First-principles data

rev-vdW-DF2 gives *CH2N → *CH2 + *N over Mo(321) a transition-state C–N bond length for the bond being broken of 1.99 Å, a modulus of the imaginary harmonic frequency of the transition structure on a rigid slab of 415 cm⁻¹, a transition-state net Bader charge of the adsorbate of -1.56 e and a ZPVE correction to the forward barrier height of -0.08 eV. DFT (PBEsol) predicts that anatase TiO2 with 2 Ti replaced by Ce in a supercell of 8 formula units (1 SQS cell, stress = 0) (remark: the same calculation in r2SCAN+rVV10 missed its lab check; the rutile cell is partly reconstructed; the anatase cell is partly reconstructed; these methods wrongly put other TiO2 phases below rutile) has a total energy with respect to the rutile phase of -140.0 meV per formula unit. r2SCAN+rVV10 predicts that initially clean amorphous HfO2 after adsorption of 10.0 HF/nm² (1.20 nm^2 surface supercell) (remark: a rebuilt layer, which a real surface needn't reach; from a provisional projection; one patch of a glass that a learned potential made) has an initial-state average ICOHP of the back bonds to Hf left unbroken, for surface O that gains 1 added H neighbors of -5.58 eV and a mean ICOHP of the intact O–Hf back bonds after modification, for surface O bonded to 1 added H of -4.05 eV. r2SCAN meta-GGA predicts that an O atom (bonded to 2 In and 1 Ga; 3.03 Å from the defect) at interstitial H (charge -1; as a hydroxyl; nearest metals Zn at 2.4 Å, In at 2.5 Å, In at 2.5 Å, In at 2.6 Å and Ga at 2.9 Å) in amorphous InGaZnO4 of low density (5.53 g/cm³) (remark: not checked against measurements; a learned potential made the glass; it may ionize in a larger cell; metals trap two of the electrons, and in HSE06 such forms are almost never as stable as charge +1; without the cell's charged background, about 0.2 eV higher per unit of positive charge; with the core hole its sign may differ) has an initial-state O 1s core-level shift (CLS) from the mean O binding energy in the defect-free film of 0.32 eV and a ΔE_B(O 1s, initial state) with respect to the same site in the defect-free cell of 0.14 eV. r2SCAN molecular dynamics predicts that one impact of a neutral 50 eV Ar atom on H-terminated Si(100)-(2×1) (one H per dimer atom) (incident along the normal, on a line that passes 1.92 Å from Si 1.2 Å below the top and 0.14 Å from Si 2.5 Å below the top, slab at 0 K, depths below the host's highest atom, negative above it) (remark: one trajectory, not a mean) has a change in potential energy ΔU at t = 27 fs of 21.67 eV, a change in potential energy ΔU at t = 28.2 fs of 24.43 eV, a change in potential energy ΔU at t = 122.5 fs of 20.31 eV, a change in potential energy ΔU at t = 247.9 fs of 15.50 eV, a change in potential energy ΔU at t = 373.3 fs of 14.32 eV and a change in potential energy ΔU at t = 498.7 fs of 13.35 eV. rev-vdW-DF2//r2SCAN+rVV10 gives β-Si3N4(0001) with 6.0 NH2 and 6.0 NH per nm², after replacing 2.0 NH2 per nm² by F (1.50 nm² cell) a vacuum-level shift ΔE_vac from the unmodified surface, with the slab-interior potential as reference of 0.54 eV. r2SCAN meta-GGA predicts that an unsupported Ø 0.75 nm nanowire with [111] axial orientation, made of Al (Fm-3m) (19 atoms per unit cell, T = 300 K, transport along the wire axis) (remark: not checked against measurements) has a Sharvin conductance of 3.43 G₀, a conductance per unit cross-section in the ballistic limit of 0.609 ×10¹⁵ S/m², a conductance per unit cross section relative to bulk in the ballistic limit of 0.433 and a relative conductivity σ/σ_bulk (constant-τ approximation, same τ for both) of 0.258. r2SCAN+rVV10 predicts that the ligand transfer F* + SiCl2(CH3)2 → Cl* + SiFCl(CH3)2, which hands Cl to the added Al atom (originally bonded to 5 F) on α-AlF3(01-12) + 1 AlF3 (1.92 nm^2 surface supercell) has a difference in zero-point energy between the transition state and the adsorbed state (TS minus adsorbed) of -0.02 eV, a zero-point correction to the apparent activation barrier, measured from the separated reactants of 0.01 eV, a zero-point energy change upon adsorption prior to reaction of 0.04 eV and a change in zero-point energy from the separated reactants to the separated products of 0.00 eV. r2SCAN with spin–orbit coupling + Boltzmann transport with a constant mean free path gives OsMo2B2 (Pnnm) (r2SCAN cell and atomic positions, with b > a > c) (remark: the same calculation in r2SCAN missed its lab check) a weak-field ordinary Hall coefficient at 295 K with the magnetic field along the a axis of -1.14 ×10⁻¹⁰ m³/C, a weak-field ordinary Hall coefficient at 295 K with the magnetic field along the b axis of 0.973 ×10⁻¹⁰ m³/C, an ordinary part of the weak-field Hall coefficient at 295 K for H//c (R_H < 0 if electron-like) of -0.469 ×10⁻¹⁰ m³/C and a 295 K ordinary Hall coeff. (low field, avg. over directions, − for electrons, + for holes) of -0.212 ×10⁻¹⁰ m³/C. r2SCAN meta-GGA gives Sr on Mg's site in MgO (Fm-3m) a no. of unpaired e⁻ (charge +1) of 1 and a no. of unpaired e⁻ (charge 0) of 0.0. transition-state theory on RPBE//r2SCAN+rVV10 gives the reaction O-InMe2* + O3 → O-InMe(OOOMe)* (oxidant's insertion; following O-H* + InMe3 → O-InMe2* + CH4; the grafted In is bonded to one O and one OH of the surface) on low-cristobalite SiO2(101) with 4.9 single silanol groups per square nanometre (periodic surface cell, 1.63 nm²) (remark: not checked against measurements; one determinant describes ozone poorly; the surface has already gained unpaired spins) a log₁₀ of the first-order rate constant for reaction from the adsorbed state, in s⁻¹, at 100 °C of 11.1. r2SCAN+rVV10 predicts that a MgO/BeO superlattice (rock salt, (110) orientation) (alternating 5 and 1 cation layers, zero stress, space group Pm) (remark: not checked against measurements) has a ⟨Mg–X⟩ bond length of 2.088 Å, a shortest Mg bond length of 2.023 Å, a Mg effective coordination number of 5.9, a maximum displacement of magnesium atoms from their ideal sites of 0.13 Å, a ⟨Be–X⟩ bond length of 1.584 Å and a shortest Be bond length of 1.575 Å. ωB97M-V/SMD//B3LYP-D4 predicts that the second intermediate in the aqueous cleavage of the Si-O bond of Si(OH)2F-OSi(OH)3 (a cluster model of SiO2) by water (helped by H3PO4) (3 further explicit waters, etchant at 1 mol/L, associative path; at this point: adduct) has a bond order (Wiberg) of the Si–O linkage to the departing fragment of 0.35, an IAO charge on the central Si atom of 1.94 e and a q_IAO(leaving O) of -0.86 e. optB88-vdW//r2SCAN+rVV10 gives dicarbonyl(cyclopentadienyl)(ethyl)ruthenium adsorbed on a full inhibitor layer of acetylacetone (enol) (bound by Hacac → C5H7O2* + ½ H2; 2.5 per nm²) on bare (0001) face of ruthenium (simulation cell cross-section 1.57 nm²) (remark: not checked against measurements) an energy change on adsorption of the intact molecule (negative if bound) of -0.94 eV. optB88-vdW//rev-vdW-DF2 gives the reaction PF* → F* + P* on Si-terminated MnP-type RhSi(011) (axes b < a < c) (remark: the same calculation in rev-vdW-DF2 missed its lab check) an activation energy from the adsorbed reactant of 0.36 eV. PBEsol on r2SCAN geometries gives Ge diffusion via vacancies in ScAl3 (Pm-3m) (on the Al sublattice, in a pair with one Al vacancy) (remark: the same calculation in r2SCAN missed its lab check) an E_a for diffusion at constant c_v of 0.90 eV. r2SCAN meta-GGA predicts that an In-for-Si substitution in Si2ON2 (Cmc21) has a no. of unpaired e⁻ (charge 0) of 1, a no. of unpaired e⁻ (charge -1) of 0.0 and a no. of unpaired e⁻ (charge -3) of 0.0. RPBE//rev-vdW-DF2 predicts that the reaction HCHO* → HCO* + H* on Al/Co-terminated CoAl(110) (remark: not checked against measurements) has a reaction energy E_rxn, non-interacting separate adsorbates of -0.48 eV. transition-state theory on HSE06-D3(BJ)//r2SCAN+rVV10 predicts that the reaction [C5H7O2]* + Mo(NMe2)4 → NMe2* + [C5H7O2]Mo(NMe2)3* (Mo(NMe2)4 = tetrakis(dimethylamido)molybdenum) at a full inhibitor layer of acetylacetone (enol) (bound by Hacac + OH* → C5H7O2* + H2O; 3.6 per nm²), less one molecule per cell, on amorphous Al2O3 with 7.2 OH per nm² (1.11 nm² cell, gas at 10 Pa) (remark: not checked against measurements; a higher saddle may lie on the way; an unconfirmed saddle; one patch of a glass that a learned potential made; the product can fall back, so it assumes a further step that takes 1 s; the slab has a lower form; with estimated vibrations) has a log10 of the net rate per site in s⁻¹ at 150 °C, ignoring competing reactions of -31.7, a log10 of the net rate per site in s⁻¹ at 250 °C, ignoring competing reactions of -29.1 and a log10 of the net rate per site in s⁻¹ at 350 °C, ignoring competing reactions of -27.4. rev-vdW-DF2 gives the band of the wag of AsH2 bonded to Ge (one mode per cell) at the reacting site after the step AsH3(g) + H* → AsH2* + H2(g) (at a surface Ge atom) on Ge(111):H (supercell cross-section 1.2 nm²) (remark: not checked against measurements; the product may have lower forms) an infrared intensity per cell for polarization perpendicular to the surface of 2.6 km/mol. r2SCAN+rVV10 predicts that MoO2Cl2 adsorbed on the clean Pt(111) surface (intact molecule, surface coverage 0.94 nm^-2) (remark: the program warned about an electronic state; partly dissociated, with a bond stretched by over 18%) has an adsorbate charge state from Bader charge analysis (net charge, electron gain negative) of -0.21 e and a ΔWF on adsorption of 0.18 eV. DFT (PBEsol) gives randomly placed Al atoms on Ti sites in TiN (Fm-3m) (12.0 per 100 lattice sites, or 24% of the Ti sites) a volumetric mass density of 5.17 g/cm3 and a volumetric strain with respect to the ideal crystal with an equal number of sites (error bar of at least 0.5 percentage points) of -2.2 %. r2SCAN+rVV10 on rescaled rev-vdW-DF2 geometries predicts that F substituted for one Ta atom 3.3 Å beneath the N-terminated (10-11) surface of ε-TaN (relaxed F position: off-site) (remark: the same calculation in rev-vdW-DF2 missed its lab check on pure metals) has an E_sub (F from HF(g) − ½H2(g), Ta to Ta(s)) of 4.36 eV. r2SCAN ΔSCF on HSE06 geometries predicts that an Al atom (bonded to 4 O at 1.79 to 2.08 Å and 1 H at 1.79 Å; bonded to the added H; 0.3 Å into the amorphous InGaZn4O7 from the interface) at an O vacancy with added 2 H (charge +2; 1.2 Å into the amorphous Al2O3 from the interface) in a stack of amorphous Al2O3 on amorphous InGaZn4O7 (remark: atoms' shifts narrowly missed their lab check; one small model of the interface; includes a wider rearrangement of the stack; the frozen core made Al's shifts 12% off in test molecules; includes this model's interface dipole) has an E_B − ⟨E_B⟩ for Al 2p (average taken inside the amorphous Al2O3 without the defect) of 0.78 eV. ωB97M(2)//PBE0-D3(BJ) gives the gas-phase reaction Ta(NEtMe)5 + H2O → Ta(NEtMe)4(OH) + HNEtMe (remark: not checked against measurements; the reactants first form a complex; the barrier from the reactants' complex may be much higher) a one-step enthalpic barrier at 298 K, measured from the isolated reactants of -7.2 kJ/mol. HSE06 hybrid DFT gives interstitial Si in cubic SrTiO3 (Pm-3m) (remark: a further charge may be stable; a lower state may be missing; this method missed its lab check) a q_max (stable charge states) of 4 e and a lowest value of q among the stable charge states of 0.00 e. scalar-relativistic r2SCAN gives a two-atom system of uncharged F and Zn in free space (lowest electronic state found, unrestricted calculation) a ⟨S^2⟩ at 0.15 Å separation of 0.75, a ⟨S^2⟩ at 0.2 Å separation of 0.75, a ⟨S^2⟩ at 0.25 Å separation of 0.75, a ⟨S^2⟩ at 0.3 Å separation of 0.76, a ⟨S^2⟩ at 0.35 Å separation of 0.76 and a ⟨S^2⟩ at 0.4 Å separation of 0.75. rev-vdW-DF2 predicts that HCHO adsorbed on the (010) surface of NiSi with mixed Ni/Si termination (lattice parameters b < a < c) (remark: this method missed its lab check on binding energies) has a Gibbs adsorption energy within the harmonic approximation at 200 °C and 10 Pa of -1.05 eV, a Gibbs adsorption energy within the harmonic approximation at 300 °C and 10 Pa of -0.79 eV and a Gibbs adsorption energy within the harmonic approximation at 400 °C and 10 Pa of -0.53 eV. ωB97M-V//ωB97X-D3(BJ) predicts that the gas-phase electron–TaClBr3 collision process yielding the TaClBr2⁺ fragment ion, a neutral Br atom and 2 free electrons (remark: not checked against measurements) has a reaction threshold energy from thermochemistry at 0 K of 11.10 eV. DFT (PBEsol) predicts that the open step along [11-2] on the (111) surface of CoSi2 (fluorite structure, unreconstructed, terrace ending in a whole Si-Co-Si layer, one layer high, from the vicinal (132) surface with terraces 7.5 Å wide, third lowest-energy edge termination in PBEsol at midway chemical potentials, whose least coordinated atom is Co with 4 neighbours, with 1 fewer Si atom per period than the crystal and its terraces would have) (remark: such dipoles came out smaller than the few measured ones) has a step-induced dipole moment μ per edge repeat (μ > 0 lowers the work function) of 0.733 D. r2SCAN+rVV10//rev-vdW-DF2 predicts that Al5Rh2 (P63/mmc) (remark: not checked against measurements) has a Gibbs free energy of formation at 200 °C (harmonic approximation) of -0.767 eV/atom, a Gibbs free energy of formation at 300 °C (harmonic approximation) of -0.764 eV/atom and a Gibbs free energy of formation at 400 °C (harmonic approximation) of -0.761 eV/atom. rev-vdW-DF2 gives Mo self-diffusion along the metastable form of the coincidence interface of Mo(110) with two sheets of graphene (matched at 16:22 surface cells, rotated by 6.2°, graphene strained by -0.1% and -2.6%) (remark: the same calculation in r2SCAN missed its lab check; an idealized interface; the clean interface may be only metastable) an E_m^vac along [-111] for Mo of 1.51 eV, an E_m^vac along [1-12] for Mo of 1.51 eV, a Mo self-interstitial migration energy along [-111] of 0.83 eV and a Mo self-interstitial migration energy along [1-12] of 0.83 eV.